At the r2SCAN meta-GGA level, Hf₂FeAl₃ (P6₃/mmc) shows a density of electronic states at ε_F of 0.55 per eV per atom.
According to r2SCAN meta-GGA, Sc₅MgAs₆ (C2/m) has a density of electronic states at ε_F of 0.20 per eV per atom.